PBE run on GaSb (P4/mmm), (110) surface, 11.6 Å film finished: avg. NN distance rNN = 2.841 Å, height difference between the highest and lowest nuclei in the film = 9.317 Å, shortest interatomic distance = 2.770 Å
PBEsol run on In2AlSb2As (#156), (11-20)-oriented surface, d_slab = 11.1 Å finished: avg. NN distance rNN = 2.631 Å, height difference between the highest and lowest nuclei in the film = 9.820 Å, shortest interatomic distance = 2.418 Å
PBEsol run on TaMoCN (P3m1), (11-20) surface, 4.4 Å film finished: avg. NN distance rNN = 2.087 Å, height difference between the highest and lowest nuclei in the film = 2.806 Å, shortest interatomic distance = 2.062 Å
PBEsol run on L11 NiCu (R-3m), (10-10) surface, 5.7 Å film finished: avg. NN distance rNN = 2.409 Å, height difference between the highest and lowest nuclei in the film = 4.785 Å, shortest interatomic distance = 2.347 Å
PBE run on InBP2 (#160), (11-20)-oriented surface, d_slab = 5.5 Å finished: avg. NN distance rNN = 2.088 Å, height difference between the highest and lowest nuclei in the film = 4.371 Å, shortest interatomic distance = 1.912 Å
PBE run on NbP (I41md), (110) surface, 8.3 Å film finished: avg. NN distance rNN = 2.481 Å, height difference between the highest and lowest nuclei in the film = 7.231 Å, shortest interatomic distance = 2.394 Å
PBEsol run on millerite (NiS) (R3m), (11-20) surface, 14.1 Å film finished: avg. NN distance rNN = 2.195 Å, height difference between the highest and lowest nuclei in the film = 12.76 Å, shortest interatomic distance = 2.165 Å
PBEsol run on CsRbPt3S4 (Fmm2), (110) surface, 8.3 Å film finished: avg. NN distance rNN = 2.542 Å, height difference between the highest and lowest nuclei in the film = 6.855 Å, shortest interatomic distance = 2.254 Å